Simulation summary

With r2SCAN+rVV10, we obtain for Al2Se2Te (No. 160) a computed E_gap of 0.00 eV. With MACE-MPA-0 (machine-learned potential), we obtain for Co3PdFe2 (No. 156) a c44 of 50.98 GPa, a Voigt-Reuss-Hill Poisson ratio ν_VRH of 0.342, a longitudinal sound velocity v_l (polycrystalline) of 5.371 km/s, a transverse wave speed c_T in a polycrystalline solid of 2.631 km/s and an elastic Debye temperature θ_D of 380.7 K.